Computed values

| formula | space group | case | method | remark | result |
|---|---|---|---|---|---|
| amorphous In-Ga-O with In:Ga = 1:2 | - | O atom (bonded to 2 In and 1 Ga; 3.84 Å from the defect) at interstitial H (charge -1; as a hydroxyl; nearest metals Ga at 2.5 Å, In at 2.7 Å, Ga at 3.1 Å, In at 3.2 Å and Ga at 3.2 Å) | HSE06 on r2SCAN geometries | such values missed their lab check; a learned potential made the glass; the structure isn't a minimum in HSE06; metals trap two of the electrons, and in HSE06 such forms are almost never as stable as charge +1; includes a lasting rearrangement of the glass | quadrupole coupling C_Q of ¹⁷O 5.82 MHz |
| α-GaN | - | Fe–In complex (Fe(Ga)–In(Ga)), total spin moment of 5 μB in the 0 charge state and 4 μB in the -1 charge state, with a metastable structure in the -1 charge state | HSE06 + one-dimensional multiphonon theory | such values missed their lab check badly, and real capture can be far faster | direct multiphonon capture cross-section at 300 K (electron capture at charge 0) 2.7e-17 cm²; direct multiphonon capture cross-section at 150 K (electron capture at charge 0) 4e-17 cm²; direct multiphonon capture cross-section at 450 K (electron capture at charge 0) 2e-17 cm²; direct multiphonon capture coefficient at 300 K (electron capture at charge 0) 6.9e-10 cm³/s; activation energy of the capture cross-section near 300 K (electron capture at charge 0) -0.02 eV |
| elementary step SiCl3N(C(CH3)(NCH(CH3)2))(CH(CH3)2)(ads) → SiCl2N(C(CH3)(NCH(CH3)2))(CH(CH3)2)(ads) + Cl(ads) on NiSi(010) with Ni/Si termination, indexed with axes b < a < c | - | - | optB88-vdW//rev-vdW-DF2 | the same calculation in rev-vdW-DF2 missed its lab check | energy of the transition state relative to the gas-phase reactant -0.84 eV |
| gas-phase ligand exchange Pt(MeCp)(CH3)3 + AlH3 → PtH(CH3)3 + AlH2(MeCp) | - | - | ωB97X-D3(BJ) | a species has a lower, rearranged form | reaction entropy at 298 K and 1 bar 53.9 J/(mol K) |
| Y2Si2O7 in the amorphous state | - | reaction Y-O + NH3 → Y-NH2 + H-O of one molecule with one Y-O bond, at one 2.3 Å bond picked as typical, with the attacked Y bonded to 7 O, and the leaving O to 4 Y at angles of 98°, 105° and 125° to the bond, with the molecule beside it, before it reacts | r2SCAN+rVV10 | a learned potential made the glass; other bonds change too | Bader charge of the attacked Y 2.18 e; Bader charge of the leaving O -1.40 e; Bader charge of the molecule's N -1.31 e; Bader charge of the transferred H 0.41 e |
| Ni2Al3 | P-3m1 | W migration by the vacancy mechanism, on Ni's site, paired with a vacancy of Ni | PBEsol on r2SCAN geometries | not checked against measurements | solute-vacancy binding energy (positive if they attract) 0.86 eV |
| P_Si associated with H near the HfO2/SiO2/Si0.75Ge0.25(001) interface, Si0.75Ge0.25 strained to Si | - | depth 2.1 Å in Si0.75Ge0.25 from interface 1, upper Si0.75Ge0.25(001)/SiO2 interface | HSE06 | one site in one model; one charge is only metastable; includes a wider rearrangement of the stack; its depth differs with its charge; this method missed its lab check | transition level above valence band of Si0.75Ge0.25 (+2/+1) -0.27 eV; transition level above valence band of Si0.75Ge0.25 (+2/0) -0.53 eV; transition level above valence band of Si0.75Ge0.25 (+1/0) -0.79 eV |
| Ti2N | P42/mnm, no. 136 | vacancy-mediated La diffusion, on the Ti sublattice, in a pair with one Ti vacancy | r²SCAN | not checked against measurements; activation energies built on it missed their lab check | migration barrier (along [001]) 3.55 eV; upper bound on the migration barrier (in all three dimensions) 4.05 eV; top of the highest hop in which the guest moves (above the lowest guest-vacancy pair) 3.55 eV |